Formula & Theory & Remark & ΔE$_{rxn}$ (species adsorbed separately) [eV] \\
\hline
AlHI$_2$* → AlI$_2$* + H* on the Al-terminated NiAl(100) surface & r2SCAN+rVV10//rev-vdW-DF2 & this method puts whole depositions too far uphill; an adsorbate has partly split & -0.02 \\